According to r2SCAN+rVV10, RhGa3P2 in P6_3/mmc, hexagonal has a crystallographic density Dx of 6.12 g/cc, a decomposition energy (negative if stable) of 368 meV atom⁻¹, an E_coh per atom of 3.89 eV per atom and a density of states at the Fermi level of 0.30 per eV per atom.

At the r2SCAN+rVV10 level, SiTeSe in P2_1/c, monoclinic shows a crystallographic density Dx of 4.23 g/cc, a decomposition energy (negative if stable) of 16 meV atom⁻¹ and an E_coh per atom of 3.62 eV per atom.

According to r2SCAN, CaFeIn3O4 in Pmmn, orthorhombic has a crystallographic density Dx of 6.33 g/cc, a decomposition energy (negative if stable) of 219 meV atom⁻¹, an E_coh per atom of 4.35 eV per atom and a density of states at the Fermi level of 0.16 per eV per atom.

According to r2SCAN+U, AgCo(SeO3)2 in P2_1/c, monoclinic has a crystallographic density Dx of 5.56 g/cc and a decomposition energy (negative if stable) of 28 meV atom⁻¹.

According to r2SCAN, La3Th3PaO13 in R-3, rhombohedral has a crystallographic density Dx of 8.21 g/cc, a decomposition energy (negative if stable) of 13 meV atom⁻¹ and an E_coh per atom of 7.64 eV per atom.

According to r2SCAN, SrCuSb2O5 in P-1, triclinic has a crystallographic density Dx of 5.54 g/cc, a decomposition energy (negative if stable) of 87 meV atom⁻¹ and an E_coh per atom of 4.51 eV per atom.

According to r2SCAN, PtAu2O5 in Imma (no spin) has a crystallographic density Dx of 9.47 g/cc, an E_coh per atom of 3.56 eV per atom and a density of states at the Fermi level of 0.453 per eV per atom.

At the r2SCAN level, Ti5Si3 in P6_3/mcm, hexagonal shows a crystallographic density Dx of 4.38 g/cc, a decomposition energy (negative if stable) of -37 meV atom⁻¹, an E_coh per atom of 5.48 eV per atom and a density of states at the Fermi level of 0.49 per eV per atom. Experimentally, Ti5Si3 (P63/mcm) has a density of 4.36 g/cm³ (hexagonal).

According to r2SCAN, Mn2MoIn in Fm-3m, cubic has a crystallographic density Dx of 8.22 g/cc, an E_coh per atom of 3.55 eV per atom and a density of states at the Fermi level of 0.546 per eV per atom.

At the r2SCAN level, Nb6WBi in P4/nmm, tetragonal shows a crystallographic density Dx of 10.15 g/cc, a decomposition energy (negative if stable) of 37 meV atom⁻¹, an E_coh per atom of 6.11 eV per atom and a density of states at the Fermi level of 0.87 per eV per atom.

At the r2SCAN+rVV10 level, CuHg3AlO5 in P2_1, monoclinic shows a crystallographic density Dx of 8.88 g/cc, a decomposition energy (negative if stable) of 30 meV atom⁻¹ and an E_coh per atom of 3.63 eV per atom.

At the r2SCAN level, BaTaAg in P-3m1, trigonal shows a crystallographic density Dx of 6.95 g/cc, a decomposition energy (negative if stable) of 325 meV atom⁻¹, an E_coh per atom of 4.14 eV per atom and a density of states at the Fermi level of 0.79 per eV per atom.

At the r2SCAN+rVV10 level, Sb2F5 in P2, monoclinic shows a crystallographic density Dx of 4.78 g/cc, a decomposition energy (negative if stable) of 40 meV atom⁻¹ and an E_coh per atom of 3.78 eV per atom.

At the r2SCAN+U level, LiCuMg6O8 in Fm-3m, cubic shows a crystallographic density Dx of 3.92 g/cc.

At the r2SCAN level, MgThN2 in Pnma, orthorhombic shows a crystallographic density Dx of 8.50 g/cc and an E_coh per atom of 5.77 eV per atom.

According to r2SCAN, NbGe5 in P-1, triclinic has a crystallographic density Dx of 6.38 g/cc, a decomposition energy (negative if stable) of 108 meV atom⁻¹, an E_coh per atom of 4.36 eV per atom and a density of states at the Fermi level of 0.18 per eV per atom.

According to r2SCAN+rVV10, YCrNbO7 in P-1, triclinic has a crystallographic density Dx of 4.34 g/cc, a decomposition energy (negative if stable) of 90 meV atom⁻¹ and an E_coh per atom of 6.20 eV per atom.

According to r2SCAN+U, La7Ti4OsO21 in P3c1 has a crystallographic density Dx of 6.84 g/cc and a decomposition energy (negative if stable) of 16 meV atom⁻¹.

According to r2SCAN, Li3Fe4As4 in P4mm, tetragonal has a crystallographic density Dx of 4.93 g/cc, a decomposition energy (negative if stable) of 26 meV atom⁻¹, an E_coh per atom of 3.57 eV per atom and a density of states at the Fermi level of 0.18 per eV per atom.

According to r2SCAN, Ruddlesden-Popper Sr3Cr2O7 has a crystallographic density Dx of 5.46 g/cc, a decomposition energy (negative if stable) of 10 meV atom⁻¹, an E_coh per atom of 5.44 eV per atom and a density of states at the Fermi level of 0.40 per eV per atom.

At the r2SCAN+rVV10 level, PdIn2Se4 in I4/m, tetragonal shows a crystallographic density Dx of 5.94 g/cc, a decomposition energy (negative if stable) of 13 meV atom⁻¹ and an E_coh per atom of 3.51 eV per atom.

At the r2SCAN level, Sr2LaScO5 in P1, triclinic shows a crystallographic density Dx of 5.24 g/cc, a decomposition energy (negative if stable) of 46 meV atom⁻¹ and an E_coh per atom of 6.27 eV per atom.

According to r2SCAN, Ag2Zn2SiO5 in Cmcm, orthorhombic has a crystallographic density Dx of 4.87 g/cc, a decomposition energy (negative if stable) of 98 meV atom⁻¹ and an E_coh per atom of 4.29 eV per atom.

According to r2SCAN, MoGa2Si in P1, triclinic has a crystallographic density Dx of 7.52 g/cc, a decomposition energy (negative if stable) of 154 meV atom⁻¹, an E_coh per atom of 4.13 eV per atom and a density of states at the Fermi level of 0.31 per eV per atom.

According to r2SCAN+U+rVV10, TiCO3 in P2_1, monoclinic has a crystallographic density Dx of 3.13 g/cc, a decomposition energy (negative if stable) of 45 meV atom⁻¹ and a density of states at the Fermi level of 0.02 per eV per atom.

According to r2SCAN, Th3HfO8 in Pm-3m, cubic has a crystallographic density Dx of 10.16 g/cc and an E_coh per atom of 7.89 eV per atom.

At the r2SCAN level, MgMn4Ge3 in Cmmm, orthorhombic shows a crystallographic density Dx of 5.78 g/cc, a decomposition energy (negative if stable) of 105 meV atom⁻¹, an E_coh per atom of 3.41 eV per atom and a density of states at the Fermi level of 0.26 per eV per atom.

According to r2SCAN+rVV10, In2TeS5 in Cm has a crystallographic density Dx of 4.44 g/cc, a decomposition energy (negative if stable) of 35 meV atom⁻¹ and an E_coh per atom of 3.35 eV per atom.

According to PBEsol, CoNi in Pnma, orthorhombic has a crystallographic density Dx of 9.39 g/cc, a decomposition energy (negative if stable) of 12 meV atom⁻¹ and a density of states at the Fermi level of 1.09 per eV per atom.

At the SCAN level, AlAsO4 in Cmmm, orthorhombic shows a crystallographic density Dx of 5.15 g/cc. Experiment gives AlAsO4 (trigonal, P3121) a density of 3.36 g/cm³ (293 K, X-ray density).

At the r2SCAN level, Zr2VMn3 in P6_3/mmc, hexagonal shows a crystallographic density Dx of 6.66 g/cc, a decomposition energy (negative if stable) of 5 meV atom⁻¹, an E_coh per atom of 4.45 eV per atom and a density of states at the Fermi level of 0.70 per eV per atom.

At the r2SCAN level, spinel Ti2SiN4 shows a crystallographic density Dx of 4.30 g/cc, a decomposition energy (negative if stable) of 162 meV atom⁻¹, an E_coh per atom of 6.14 eV per atom and a density of states at the Fermi level of 0.05 per eV per atom.